Computed values

Positive charge carriers (holes) in BiB4O6(OH)3 [P-1] was studied in r2SCAN with spin–orbit coupling, where its Seebeck coefficient at 900 K (doping 1e+18 per cm³) equals 768 μV/K, its Seebeck coefficient at 900 K (doping 1e+19 per cm³) equals 569 μV/K, its Seebeck coefficient at 900 K (doping 1e+20 per cm³) equals 371 μV/K and its Seebeck coefficient at 900 K (doping 1e+21 per cm³) equals 172 μV/K.

Positive charge carriers (holes) in CaAg2F8 [I422] was studied in r2SCAN with spin–orbit coupling, where its Seebeck coefficient at 900 K (doping 1e+18 per cm³) equals 852 μV/K, its Seebeck coefficient at 900 K (doping 1e+19 per cm³) equals 655 μV/K, its Seebeck coefficient at 900 K (doping 1e+20 per cm³) equals 457 μV/K and its Seebeck coefficient at 900 K (doping 1e+21 per cm³) equals 261 μV/K.

Holes in Sr(NH2)2 [I41/amd] was studied in HSE06 with spin–orbit coupling, where its Seebeck coefficient at 900 K (doping 1e+18 per cm³) equals 819 μV/K, its Seebeck coefficient at 900 K (doping 1e+19 per cm³) equals 620 μV/K, its Seebeck coefficient at 900 K (doping 1e+20 per cm³) equals 422 μV/K and its Seebeck coefficient at 900 K (doping 1e+21 per cm³) equals 222 μV/K.

Electrons as charge carriers in SiTe2 (silicon ditelluride) [P21/c] was studied in r2SCAN with spin–orbit coupling (remark: The undoped crystal's own electrons and holes change the coefficient by 10 μV/K or more up to 10¹⁸ per cm³ at 900 K, and the second set's often at heavier doping and lower temperature too. Those values hang on the gap, and on giving electrons and holes the same relaxation time. r2SCAN usually makes a gap too narrow. HSE06 gives these bands a gap of 1.17 eV), where its Seebeck coefficient at 900 K (doping 1e+18 per cm³) equals -444 μV/K, its Seebeck coefficient at 900 K (doping 1e+19 per cm³) equals -411 μV/K, its Seebeck coefficient at 900 K (doping 1e+20 per cm³) equals -224 μV/K and its Seebeck coefficient at 900 K (doping 1e+21 per cm³) equals -81 μV/K.

Within HSE06 with spin–orbit coupling, electrons in MgZn2O3 [P-3m1] is found to have a Seebeck coefficient at 900 K (doping 1e+18 per cm³) of -472 μV/K, a Seebeck coefficient at 900 K (doping 1e+19 per cm³) of -278 μV/K and a Seebeck coefficient at 900 K (doping 1e+20 per cm³) of -110 μV/K.

Positive charge carriers (holes) in LiAsF6 (lithium hexafluoroarsenate) [R-3] was studied in r2SCAN with spin–orbit coupling (remark: The holes are so heavy that they may hop rather than move in bands, which the calculation assumes), where its Seebeck coefficient at 900 K (doping 1e+18 per cm³) equals 967 μV/K, its Seebeck coefficient at 900 K (doping 1e+19 per cm³) equals 770 μV/K, its Seebeck coefficient at 900 K (doping 1e+20 per cm³) equals 571 μV/K and its Seebeck coefficient at 900 K (doping 1e+21 per cm³) equals 372 μV/K.

Electrons in CdSe [P63mc] was studied in r2SCAN with spin–orbit coupling, where its Seebeck coefficient at 900 K (doping 1e+18 per cm³) equals -353 μV/K and its Seebeck coefficient at 900 K (doping 1e+19 per cm³) equals -173 μV/K.

Within r2SCAN with spin–orbit coupling, positive charge carriers (holes) in CaY2F8 [Fmm2] (remark: The holes are so heavy that they may hop rather than move in bands, which the calculation assumes) is found to have a Seebeck coefficient at 900 K (doping 1e+18 per cm³) of 912 μV/K, a Seebeck coefficient at 900 K (doping 1e+19 per cm³) of 714 μV/K, a Seebeck coefficient at 900 K (doping 1e+20 per cm³) of 516 μV/K and a Seebeck coefficient at 900 K (doping 1e+21 per cm³) of 319 μV/K.